Calculated properties

Calculations on B on C's site next to Mg on Si's site in 4H-SiC (space group P63mc) (on the hexagonal site of C and the hexagonal site of Si, net spin 0 μB at charge +3 and 1 μB at charge +2, in a metastable form at charge +2) with DD-r²SCAN (remark: it has rearranged away from the named sites; the same atoms are lower as another defect; one charge is never the lowest (negative U); such values missed their lab check) yield a vertical PL energy, conduction band electron captured by the defect at q = +3 of 1.57 eV and a vertical photoionization energy for hole emission from charge state +3 of 1.93 eV.
With r²SCAN+rVV10//rev-vdW-DF2, we obtain for AlH2Cl on the Al-terminated (110) surface of D0₂₃ ZrAl3 (remark: the same calculation in rev-vdW-DF2 missed its lab check on binding energies) a Gibbs adsorption energy within the harmonic approximation at 200 °C and 10 Pa of -1.11 eV, a Gibbs adsorption energy within the harmonic approximation at 300 °C and 10 Pa of -0.85 eV and a Gibbs adsorption energy within the harmonic approximation at 400 °C and 10 Pa of -0.60 eV.
With DD-PBE0 on HSE06 geometries, we obtain for a tungsten–vacancy defect pair (W_Hf–V_Hf) in m-HfO2 (spin-1/2 center with charge -1 and roughly C1 symmetry) (remark: this charge is never the stable one) a net unpaired spin on all hafnium atoms combined of -0.02 electrons, a net unpaired spin on all oxygen atoms combined of 1.02 electrons and a net unpaired spin on all tungsten atoms combined of 0.00 electrons.
Calculations on bismuth at the gallium position (Bi_Ga) in ordered Ga0.5Al0.5Sb (space group P-4m2) (atomically ordered alloy) with G0W0 from r²SCAN + r²SCAN+rVV10 relaxation energies (remark: spin-orbit coupling matters here, and is left out; a charge may not be stable; not converged with the cell's size; not checked against measurements) yield a double donor level (2+/+) above Ev of 0.10 eV.